Calculated properties

With r2SCAN+rVV10, we obtain for a TaN(100) (Fm-3m)/PrH2(110) (Fm-3m) stack a work of separation of 1.63 J/m², a shortest distance across of 1.93 Å and a contact potential of 1.23 eV.
Calculations on an InGaN2(010) (Pmc2_1) [wurtzite (10-10)]/Tm2O2S(0001) (P-3m1) stack with r2SCAN+rVV10 yield a work of separation of 1.35 J/m², a shortest distance across of 2.24 Å and an interface dipole of 0.37 eV.
Calculations on Si(111) with a SrSi overlayer, with P segregation with r2SCAN with HSE06 band edges (remark: this method failed its lab check) yield an electron barrier of 0.56 eV and a hole barrier of 0.56 eV.
With r2SCAN+rVV10, we obtain for an YSi2(11-20) (P6/mmm)/MoO3(100) (Pnma) stack a shortest distance across of 1.67 Å and an interface dipole of -2.57 eV.
With r²SCAN, we obtain for a solid solution of aluminum in titanium at a temperature of 800 K a free energy of segregation to grain boundaries of -0.152 eV, a segregation energy at the deepest site of -0.074 eV and a volume added per dissolved atom of -2.361 Å³.
With r2SCAN with HSE06 band edges, we obtain for BeTe(110) with a Pd2Si overlayer (remark: this method failed a lab check: a barrier's change between two contacts on one III–V crystal; this method failed a lab check: a barrier's change between two nitrides or other such compounds on Si or Ge) an electron barrier of 1.77 eV and a hole barrier of 0.64 eV.
With r2SCAN with HSE06's opening, we obtain for amorphous SiO2/largely crystalline HfO2 with an oxide layer of 50% P and 50% V, at 10.9×10¹⁴ cations/cm² (remark: a learned potential made the glass; this method failed its lab check) a theoretical slab gap of 2.676 eV.
With r2SCAN with HSE06 band edges, we obtain for largely disordered PbTi deposited on amorphous Al2O3, with 4.5 O/nm² at the interface (remark: a learned potential made the glass; doubtful) a hole barrier of 4.529 eV.
Calculations on the MoS2 monolayer/amorphous Zr0.8Ga0.2O1.9 interface with r2SCAN with hybrid band edges (remark: a learned potential made the glass; this method failed its lab check) yield an electron barrier of 1.73 eV and a hole barrier of 1.715 eV.
With HSE06 + spin-orbit coupling, we obtain for the junction between AlAsP (P content 31.25%) and GaAs grown on GaAs(110) an electron barrier from the first layer into the second of 0.007 eV, a hole barrier from the first layer into the second of -0.685 eV, a theoretical first layer's gap of 1.983 eV and a theoretical second layer's gap of 1.304 eV.
With r2SCAN+rVV10 with HSE06 band edges, we obtain for a Sn(100) coating on rock salt-structured SrO(110) an electron barrier of 1.14 eV.
With r2SCAN+rVV10 with HSE06 band edges, we obtain for monolayer h-BN on Co(0001) an electron barrier of 2.022 eV and a hole barrier of 3.599 eV.